amorphous SiO2 with 4.1×10¹⁴ F atoms/cm², etch step (*O)SiF3 + Cl2(g) → *OCl + SiClF3(g) (Cl2 breaking the last Si-O back bond; once the site has reacted with 2 HF), initial first coordination shell of one Si: F at 1.56, 1.57, 1.57 Å and O at 1.60 Å, in-plane cell area 1.45 nm²
functional: RPBE//r²SCAN+rVV10
remark: not checked against measurements; a better way to the gas may need less; one patch of a glass that a learned potential made; one site of one small amorphous model; the surface is metastable, as it has a lower form
desorption energy of the gaseous product: -0.37 eV